gas-phase addition Mo((CH3)3CN)2Cl2 + NH3 → Mo((CH3)3CNH)((CH3)3CN)(NH2)Cl2; ωB97M-V//ωB97X-D3(BJ) (remark: not checked against measurements); H(TS) − H(separated reactants) at 298 K on the singlet (S = 0) surface 78.7 kJ/mol
gas-phase ligand exchange WH2Cp2 + SiH3N(CH3)2 → WH(N(CH3)2)Cp2 + SiH4; ωB97X-D3(BJ); molar activation entropy from infinitely separated reactants along the singlet reaction path at 1 bar and 298 K -204.0 J/(mol K); ZPE contribution to ΔH‡ relative to the separated reactants on the singlet surface 1.3 kJ/mol
single Pt atom adsorbed at an A-type, square-microfaceted step of Zr(0001); transition-state theory on PBEsol (remark: the same calculation in r2SCAN+rVV10 missed its lab check on barriers); terrace diffusion hop rate per path at 25 °C 1.5e+06 s⁻¹; terrace diffusion hop rate per path at 100 °C 2.6e+07 s⁻¹; terrace diffusion hop rate per path at 250 °C 6.7e+08 s⁻¹; terrace diffusion hop rate per path at 400 °C 4.1e+09 s⁻¹
gaseous V(OMe)3, name: trimethoxovanadium; binary-encounter-Bethe (BEB) theory on G0W0 levels//ωB97X-D3(BJ) (remark: not checked against measurements); total EI cross section (8 eV) 0.00623 Å²; total EI cross section (10 eV) 0.189 Å²; total EI cross section (12 eV) 0.976 Å²; total EI cross section (15 eV) 2.63 Å²; total EI cross section (20 eV) 6.55 Å²; total EI cross section (30 eV) 12.3 Å²
diamond cubic Si (space group Fd-3m), Ge on Si's site next to Te on Si's site, charge +1, spin 1/2, about C3v symmetry, nucleus: Si with 4 Si at 2.36 Å, 4.47 Å from the atom with the most spin, mean of 3 alike; PBEsol on HSE06 geometries (remark: probably depends on the cell's size; sensitive to the k-mesh); Voronoi spin population of the atom 0.002 electrons
interstitial F near the a-HfO₂/a-InGaZn₄O₇ interface, 1.9 Å inside a-HfO₂ from interface 1, Hf coordination number 3 (q = +1) and 4 (q = -1); HSE06 hybrid DFT (remark: one site in one model; the defect moves or rebonds away from this site); net spin moment of the cell at charge +1 0.00 μB; d(F–Hf), shortest bond of the F atom, q = +1 2.127 angstrom; atomic charge of F in the intrinsic atomic orbital basis, charge state +1 -0.47 e
interstitial H in amorphous In-Sn-Zn oxide (In:Sn:Zn = 1:1:1), 150-atom sample no. 3; DD-PBE0 (remark: a learned potential made the glass; the activation energy is too high, to judge by measurements on In-Ga-Zn oxides); long-range migration barrier from the lowest-energy site, charge state +1 1.10 eV
bare (111)-oriented aluminum surface, ordered monolayer of the thiol C11H24S (R-SH → RS* + ½ H2, R = undecyl), coverage 4.15 molecules nm⁻², 2 per surface cell; optB88-vdW on rev-vdW-DF2 geometries (remark: not checked against measurements; noisy by about 0.05 eV); substrate work function before coating 4.21 eV
hexagonal MoS₂ (2H, P63/mmc) with 6.25% Sb occupancy of the S site (2.3×10²¹ Sb atoms/cm³), bulk layered host at its undoped r2SCAN+rVV10 lattice constants, regularly spaced neutral dopants, without spin-orbit effects; LAK on r²SCAN+rVV10 geometries (remark: not checked against measurements; its carriers are neither clearly free nor bound); magnetic moment per dopant atom 0.80 μB; atom-resolved magnetic moment M(Sb) 0.18 μB; magnetization on the sites adjacent to Sb 0.24 μB
rutile TiO2 with 1 Pb for Ti and 2 interstitial H in 16 formula units, lowest arrangement found, stress-free, space group P1, the ideal rutile cell's axes a ≤ b; DFT-LDA (remark: the same calculation in PBEsol on the r2SCAN+rVV10 structure missed its lab check; the rutile cell can't hold a distortion that may lower it; the gap is narrow, which makes responses unsure); aa component of the electronic dielectric tensor 7.59; bb component of the electronic dielectric tensor 7.72; high-frequency relative permittivity parallel to the c axis 8.51
an O vacancy in amorphous Ga-Zn oxide (Ga:Zn = 1:5), mean over sites; HISS + transition-state theory with r²SCAN prefactors (remark: a learned potential made the glass; not checked against measurements; in r2SCAN it would probably ionise first at most sites; a larger cell would probably lower r2SCAN's barrier at most sites); log10 rate constant (s⁻¹) at 100 °C for the lowest-barrier vacancy migration step, q = 0 -12.2; log10 rate constant (s⁻¹) at 400 °C for the lowest-barrier vacancy migration step, q = 0 -0.6
O-modified W(110) (3.5 O nm⁻² added to the bare surface), recoil ejection of W from the surface, one trajectory following a 12.17 eV push of W directly away from the surface along its normal, 10 W-W and 1 W-O bonds holding it, 1.15 Å beneath the uppermost atom, 0.85 nm² cell at 0 K; r²SCAN molecular dynamics; pull-back force on W at 15.54 fs 4.10 eV/Å; pull-back force on W at 32.35 fs 3.14 eV/Å; pull-back force on W at 47.31 fs 3.47 eV/Å; pull-back force on W at 68.31 fs 3.49 eV/Å; pull-back force on W at 89.31 fs 2.95 eV/Å; pull-back force on W at 116.31 fs 2.99 eV/Å
WF₆ adsorbate on the clean (101̄0) surface of ruthenium, non-dissociative adsorption, θ = 1.09 nm⁻²; r²SCAN+rVV10; deformation energy of the surface 0.19 eV; adsorbate distortion energy 5.77 eV; interaction energy of the deformed adsorbate and surface -8.52 eV; nonlocal dispersion contribution to the adsorption energy -0.66 eV
Zn diffusion along the Σ13 (320)[001] symmetric tilt grain boundary in fcc Cu; r2SCAN meta-GGA (remark: this method missed its lab check); energy of the segregated solute minus that at its most stable site in bulk Cu -0.18 eV
β-Si₃N₄(0001) with Cl and NH coverages of 6.0 and 6.0 nm⁻², etch step (*N)SiCl3 + HF(g) → *NH + SiCl3F(g) (HF breaking the last Si-N back bond; once the site has reacted with 2 HCl), A_cell = 1.50 nm²; HSE06-D3(BJ)//r²SCAN+rVV10 with a ωB97M-V cluster correction (remark: r2SCAN+rVV10 missed its lab check on barriers; a higher saddle may lie on the way; includes the strain of a crowded layer); activation energy from the adsorbed state 0.93 eV; transition state energy E_TS referenced to the free reactants 0.72 eV; E_a,rev (from adsorbed products) 2.71 eV; maximum energy increase from any state to any later state along the reaction path, counting desorption 0.93 eV
the reaction HCl* + O* → OH* + Cl* on Al/Cu-terminated θ-CuAl2(101); optB88-vdW//rev-vdW-DF2 (remark: the same calculation in rev-vdW-DF2 missed its lab check); transition-state energy relative to the separately adsorbed reactants 0.08 eV